First-principles data

rev-vdW-DF2//r2SCAN+rVV10 run on fluorinated (-111) facet of m-HfO₂ carrying 18.3 F per square nanometre, reaction Hf* + en(g) → Hf(en)* (en = ethylenediamine) at a top Hf atom (originally bonded to 6 F; already out on the surface, 6.3 Å from its lattice site), in a rebuilt form of the surface, 1.31 nm² cell (remark: not checked against measurements; includes a rearrangement of the surface; the surface has many rebuilt forms, and lower ones may exist; the surface is metastable, as it has a lower form) finished: reaction energy of the ligand's uptake = -2.68 eV
rev-vdW-DF2//r2SCAN+rVV10 run on sixfold-coordinated site on the α-AlF₃ (01-12) surface, reaction Al* + F* + Ga(NMe2)3(g) → Al(NMe2)* + GaF(NMe2)2(g) at a top Al atom (originally bonded to 6 F), 1.92 nm² cell (remark: not checked against measurements) finished: reaction energy of the ligand's uptake = 0.41 eV
r2SCAN+rVV10 run on (111) surface of BaF₂, reaction Ba* + F* + C2H6(g) → Ba(C2H5)* + HF(g) at a top Ba atom (originally bonded to 7 F), 1.48 nm² cell (remark: not checked against measurements) finished: reaction energy of the ligand's uptake = 3.26 eV
ωB97M-V//r2SCAN+rVV10 run on InF3(01-12), reaction In(dmae)* + F* + Hdmae(g) → In(dmae)2* + HF(g) (dmae = 2-dimethylaminoethoxide) at a top In atom (originally bonded to 6 F), 1.17 nm² cell (remark: not checked against measurements) finished: reaction energy of the ligand's uptake = -0.57 eV